Calculated properties

Li₃FeN₂ (Cm), anion: N by DFT (r2SCAN) → energy of hydrolysis to NH3 -2.33 eV per H₂O